{"formula": "Ta2Se5", "sg": "Pmmn", "case": "under biaxial strain of -1% in the (001) plane", "xc": "DD-r²SCANH", "calculated band gap [eV]": 1.60}
{"formula": "NaO3I", "sg": "R3m", "xc": "HSE06", "calculated band gap [eV]": 3.34}
{"formula": "Ba4PtSI2", "sg": "P2/m", "xc": "HSE06", "calculated band gap [eV]": 0.00}
{"formula": "Sn2PtSe6", "sg": "C2/m", "xc": "HSEsol", "calculated band gap [eV]": 0.97}
{"formula": "CdZnGeSe4", "sg": "I-4", "case": "under biaxial strain of -1.5% in the (001) plane", "xc": "PBEsol", "calculated band gap [eV]": 0.81}
{"formula": "Mg4SeSTe2", "sg": "Ama2", "xc": "HSE06", "calculated band gap [eV]": 2.67}
{"formula": "C34H42N6NiS4", "sg": "P-1", "xc": "r²SCANh", "calculated band gap [eV]": 1.17}
{"formula": "C18H10Br2N2O4", "sg": "P21/c", "case": "at a pressure of 2 GPa", "xc": "SCAN+rVV10", "remark": "doubtful: the cell's symmetry or starting geometry may have kept it from a lower structure", "calculated band gap [eV]": 0.00}
{"formula": "In2Ga4Te5Se", "sg": "Cm", "case": "+3% (010) biaxial strain, out-of-plane dimension fixed", "xc": "rev-vdW-DF2", "calculated band gap [eV]": 0.54}
{"formula": "ordered Sn0.2Ge0.8S", "sg": "Immm", "xc": "HSE06", "calculated band gap [eV]": 0.00}
{"formula": "ordered MgS0.2Se0.8", "sg": "Immm", "xc": "vdW-DF-cx", "calculated band gap [eV]": 2.05}
{"formula": "C2H4S2", "sg": "Pna21", "case": "at a pressure of 4.5 GPa", "xc": "vdW-DF", "calculated band gap [eV]": 1.58}
{"formula": "Nb5WC3N3", "sg": "P3m1", "case": "under biaxial strain of -2.25% in the (10-10) plane", "xc": "BEEF-vdW", "calculated band gap [eV]": 0.00}
{"formula": "ordered LiAl0.5Ga0.5SeTe", "sg": "P1", "xc": "AM05", "calculated band gap [eV]": 0.67}
{"formula": "Ba3ZnSe4", "sg": "R-3c", "xc": "GW (G0W0@HSE06)", "calculated band gap [eV]": 3.09}
{"formula": "TaNb2Ni2Al7", "sg": "Cm", "case": "at 4 GPa", "xc": "HSE06", "calculated band gap [eV]": 0.00}
{"formula": "BaLiP", "sg": "P63/mmc", "xc": "PBEsol", "calculated band gap [eV]": 0.87}
{"formula": "LiIn5S4Se4", "sg": "P-42m", "case": "under uniaxial strain of -1% in the [110] direction", "xc": "GLLB-SC", "calculated band gap [eV]": 2.35}
{"formula": "Ru3Mo4", "sg": "I4/mmm", "case": "cell parameters taken from W3Mo4", "xc": "HSEsol", "calculated band gap [eV]": 0.00}
{"formula": "alpha-PbO2-type silicon dioxide", "measured": "SiO2 (α-quartz, P3121): band gap 8.9 eV", "xc": "r²SCAN+D3(BJ)", "calculated band gap [eV]": 6.88}
{"formula": "Cu2AuIn", "sg": "P4/mmm", "xc": "HSE06", "calculated band gap [eV]": 0.00}
{"formula": "Zr4NiPd3Sn4", "sg": "Fmm2", "xc": "SOGGA11", "calculated band gap [eV]": 0.00}
{"formula": "MnFe2Ni", "sg": "P4/mmm", "case": "under biaxial strain of +0.8% in the (001) plane", "xc": "OFR2", "remark": "doubtful", "calculated band gap [eV]": 0.00}
{"formula": "Ti5WMn4", "sg": "P4/mmm", "case": "at a pressure of 16 GPa", "xc": "HSE06", "calculated band gap [eV]": 0.00}
{"formula": "NiCu", "sg": "P3m1", "case": "at a pressure of 8 GPa", "xc": "PBEsol", "calculated band gap [eV]": 0.00}
{"formula": "C10H8N2S2", "sg": "P21/c", "case": "at 1.5 GPa", "xc": "HSE06+D3", "calculated band gap [eV]": 3.54}
{"formula": "HfZr2S3Te3", "sg": "Cm", "case": "under biaxial strain of +2.4% in the (001) plane", "xc": "OFR2", "calculated band gap [eV]": 0.00}
{"formula": "Ni2Fe2Co2Pd", "sg": "Pm", "case": "Pm-ordered, unlike-pair fraction 42%", "xc": "HSEsol", "calculated band gap [eV]": 0.00}
{"formula": "AuNi2InSn4", "sg": "P-3m1", "case": "under biaxial strain of +0.5% in the (11-20) plane", "xc": "HSE06", "calculated band gap [eV]": 0.00}
{"formula": "Pt2Al", "sg": "Pnma", "xc": "PBEsol", "calculated band gap [eV]": 0.00}
{"formula": "Ag7Ni2Sn3", "sg": "P3m1", "xc": "PBEsol", "calculated band gap [eV]": 0.00}
{"formula": "AgInSeTe", "sg": "R3m", "case": "+2.4% (0001) biaxial strain, out-of-plane dimension fixed", "xc": "HSE06", "calculated band gap [eV]": 0.00}